PET-MAD-S 1.6 (machine-learned potential) run on (11-20) TiWN surface in P3m1, film thickness 6.0 Å finished: surface energy = 2.93 J/m2